Calculated properties

Q: What does rVV10 give for Sc$_{3}$BiSe$_{4}$Cl$_{4}$ [Cm]?
A: The electron effective mass is 0.94 electron masses.

Task: estimate the PBEsol+DMFT result for CoIn [Pm$\bar{3}$m] (in the unit cell of RhIn).
Answer: calculated band gap 0.00 eV

Task: estimate the HSE06 result for Nb$_{2}$RuMo [Pmmm].
Answer: density of states within about 0.2 eV of the Fermi level 0.482 states/eV per atom and mean Fermi velocity 5.836 10⁵ m/s

Task: estimate the HSE06 result for AlInV2O8 [C2/m].
Answer: calculated band gap 4.68 eV

Q: What does PBEsol give for Fe6Co3Ni [Amm2]?
A: The formation energy is 0.03 eV per atom.

Q: What does MGGAC give for Hg4Zn2S3Se3 [P3m1]?
A: The hole mass (harmonic mean over directions) is 0.326 m_e.

Q: What does r2SCAN give for HfTiMo2 [P4/mmm]?
A: The volume is 17.0 Å³ per atom.

Q: What does HSE06 give for HfZrZnIn [I4/mmm]?
A: The volume is 20.0 Å³ per atom.

Q: What does r2SCAN give for Ag$_{3}$As [Pmmn]?
A: The density of states within about 0.2 eV of the Fermi level is 0.200 states/eV per atom.

Task: estimate the r2SCAN result for InAl$_{3}$P$_{3}$As [P3m1].
Answer: lowest optical phonon at the zone centre (negative if imaginary) 58.48 cm⁻¹

Task: estimate the PET-MAD-S 1.6 (machine-learned potential) result for Cs$_{2}$KLa$_{3}$Se$_{6}$ [C2/m].
Answer: shear modulus (Hill average) 23.74 GPa, Young's modulus (Hill average) 58.00 GPa, highest zone-centre vibration of the computed cell 167.6 cm⁻¹, Poisson's ratio (Hill average) 0.221, longitudinal speed of sound in a polycrystal 3.751 km/s and transverse speed of sound in a polycrystal 2.244 km/s

Task: estimate the r2SCAN result for In2Ga2AsP3 [P3m1] (on the lattice of In2Al2AsP3).
Answer: calculated band gap 0.50 eV

Q: What does PBEsol give for Ba$_{2}$CaSnSe$_{3}$S [Pm]?
A: The mean electronic relative permittivity is 7.392 and the long-wavelength refractive index (mean over directions) is 2.719.

Task: estimate the PBEsol result for In2Ga2BSb5 [I-4m2].
Answer: bulk modulus 53 GPa

Q: What does PBEsol give for 9R-BaRuO$_{3}$ [R$\bar{3}$m] (uniaxial strain ε = -1.6% along [0001])?
A: The density of states within about 0.4 eV of the Fermi level is 0.600 states/eV per atom, the energy relative to the unstrained cell is 2.351 meV/atom and the uniaxial stress, positive in tension is -3.456 GPa.

Task: estimate the PET-OMAD-S (machine-learned potential) result for In4AlPAs4 [Imm2].
Answer: lowest optical phonon at the zone centre (negative if imaginary) 43.32 cm⁻¹